Calculated properties

Compound	Symmetry	Case	Method	DOS within ~0.4 eV of EF [states/eV per atom]
ZnNi3Si2	P6/mmm, #191	neutral V_Zn center, 36 atoms per supercell	DFT-PBEsol	0.457
PdLaMgSi2	I-4m2, #119	As_Si center, on 1 of 10 sublattice sites	DFT-PBEsol	0.260